{"formula": "Zn2SnO4 (P4122):Al_Zn 6.25%, 1.5×10²¹ cm⁻³", "case": "ordered neutral dopants, site CN = 6 (O neighbors), undoped-host lattice (r2SCAN), site sym. 2, w/o SOC", "xc": "TASK on r2SCAN geometries", "remark": "not checked against measurements", "dopant scattering strength for electrons 1.69 eV from the band edge at scattering vector 0.81 Å⁻¹, as rms matrix element times cell volume [eV Å³]": 13}
{"formula": "bulk BP (F-43m) in which 1.56% of the phosphorus sites are occupied by tellurium (impurity density 6.7×10²⁰ cm⁻³)", "case": "periodic dopants in the neutral charge state, lattice vectors of the r2SCAN-relaxed undoped host, spin-orbit effects omitted", "xc": "LAK on r2SCAN geometries", "remark": "not checked against measurements", "dopant scattering strength for electrons 0.04 eV from the band edge at scattering vector 0.69 Å⁻¹, as rms matrix element times cell volume [eV Å³]": 23}
{"formula": "As-doped GaN (P63mc, 2.78% of N sites substituted, 1.2×10²¹ cm⁻³)", "case": "periodic dopants in the neutral charge state, lattice vectors of the r2SCAN-relaxed undoped host, spin-orbit effects omitted", "xc": "TASK on r2SCAN geometries", "remark": "not checked against measurements", "dopant scattering strength for electrons 1.21 eV from the band edge at scattering vector 0.61 Å⁻¹, as rms matrix element times cell volume [eV Å³]": 34}
{"formula": "SnO2:Br (P42/mnm, 1.04% of O sites, [Br] = 5.7×10²⁰ cm⁻³)", "case": "neutral dopants in a periodic supercell, undoped r2SCAN lattice parameters, C_2v site symmetry, without SOC", "xc": "TASK on r2SCAN geometries", "remark": "not checked against measurements; another form is close in energy, and other methods may prefer it", "dopant scattering strength for electrons 1.07 eV from the band edge at scattering vector 0.57 Å⁻¹, as rms matrix element times cell volume [eV Å³]": 100}
{"formula": "Zn2SnO4 (P4122) with a 3.12% Mo fraction on the Zn sublattice (7.7×10²⁰ cm⁻³)", "case": "periodically repeated neutral dopants, site with 6 O neighbors, r2SCAN lattice constants of the pristine host, no SOC", "xc": "TASK on r2SCAN geometries", "remark": "not checked against measurements", "dopant scattering strength for electrons 1.11 eV from the band edge at scattering vector 0.63 Å⁻¹, as rms matrix element times cell volume [eV Å³]": 23}
{"formula": "InP (F-43m) with 6.25% of the In atoms replaced by B (1.2×10²¹ cm⁻³)", "case": "non-SOC calculation, ordered array of charge-neutral dopants, undoped r2SCAN+rVV10 cell parameters", "xc": "LAK on r2SCAN geometries", "remark": "not checked against measurements", "dopant scattering strength for electrons 0.81 eV from the band edge at scattering vector 1.07 Å⁻¹, as rms matrix element times cell volume [eV Å³]": 63}
{"formula": "InSb (F-43m) with Bi on 3.12% of the Sb sites (4.5×10²⁰ cm⁻³)", "case": "periodic array of neutral dopants, at the undoped r2SCAN+rVV10 lattice, no spin-orbit coupling", "xc": "HSE06 on r2SCAN geometries", "remark": "not checked against measurements", "dopant scattering strength for electrons 0.74 eV from the band edge at scattering vector 0.83 Å⁻¹, as rms matrix element times cell volume [eV Å³]": 20}
{"formula": "anatase TiO2 (I41/amd) with a 1.56% H fraction on the O sublattice (9.1×10²⁰ cm⁻³)", "case": "periodic dopants in the neutral charge state, lattice vectors of the r2SCAN-relaxed undoped host, spin-orbit effects omitted", "xc": "TASK on r2SCAN geometries", "remark": "not checked against measurements", "dopant scattering strength for electrons 0.12 eV from the band edge at scattering vector 0.66 Å⁻¹, as rms matrix element times cell volume [eV Å³]": 10}